Computed values

According to r²SCAN, MgMo₅S₈ [F4̄3m, No. 216] has a formation energy of -0.76 eV/atom.

According to HSE06, In₂BiSe [R3̄m, No. 166] has a formation energy of -0.19 eV/atom.